Simulation summary

In substituting for Hf near the a-HfO<sub>2</sub>/a-InGaZn<sub>4</sub>O<sub>7</sub> interface, 5.8 Å into the amorphous HfO2 from interface 1, at a site bonded to 7 O, Fermi level at the VBM of amorphous InGaZn4O7, against tetragonal In and hcp Hf | HSE06 hybrid DFT (remark: one site in one model; a hybrid's energy for a metal is a doubtful reference; not checked against measurements) | defect formation energy in charge state -1: 8.65 eV
CH<sub>3</sub>NH adsorbed on the (131) surface of C54-phase TiSi<sub>2</sub> with mixed Si/Ti termination (lattice parameters a < b < c) | r2SCAN+rVV10//rev-vdW-DF2 (remark: the same calculation in rev-vdW-DF2 missed its lab check) | formation energy relative to CH<sub>4</sub>(g), NH<sub>3</sub>(g) and H<sub>2</sub>(g): -0.18 eV
H(ads) on Mo(110) predosed with Si to 14.3 atoms per nm², in-plane cell area 1.75 nm² | rev-vdW-DF2 (remark: this method missed its lab check on clean surfaces; the surface itself rearranges) | ΔE<sub>form</sub>, H<sub>2</sub>(g) reference: -0.44 eV
CH<sub>2</sub>CCHC(ads) on Ni(111) | optB88-vdW//rev-vdW-DF2 (remark: the same calculation in rev-vdW-DF2 missed its lab check) | formation energy relative to CH<sub>4</sub>(g) and H<sub>2</sub>(g): 4.65 eV
COOH/MoSi<sub>2</sub>(110) (tetragonal phase, Mo/Si-terminated) | rev-vdW-DF2 (remark: this method missed its lab check) | formation energy relative to H<sub>2</sub>O(g), CH<sub>4</sub>(g) and H<sub>2</sub>(g): 1.12 eV
CCHCH<sub>2</sub>O(ads) on Pt(111) | r2SCAN+rVV10//rev-vdW-DF2 (remark: the same calculation in rev-vdW-DF2 missed its lab check) | formation energy relative to CH<sub>4</sub>(g), H<sub>2</sub>O(g) and H<sub>2</sub>(g): 3.89 eV
Co/CoSi<sub>2</sub>(111) (adatom, Si-terminated surface, preadsorbed O at 8.1 nm⁻²), in-plane cell area 1.12 nm² | optB88-vdW//rev-vdW-DF2 (remark: the same calculation in rev-vdW-DF2 missed its lab check on clean surfaces; the surface itself rearranges; the layer rearranges into a lower form than its reference; the layer has a lower arrangement that the search missed; the search may have missed a lower arrangement of the layer; may include a further rebuilding of the surface) | formation energy against Co(s): -0.79 eV | ΔΔE_ads vs. clean surface (positive = weaker binding): -0.58 eV
H_i defect in amorphous In-Ga-Zn oxide, cation ratio In:Ga:Zn = 5:1:6, site-averaged, Fermi level at the conduction band minimum (n-type limit), ½H<sub>2</sub> reference | HSE06 (relaxed in HSE06) (remark: a learned potential made the glass; not checked against measurements; some of its traps are shallow in r2SCAN, and may ionise in a larger cell) | formation energy in charge state -1: 0.64 eV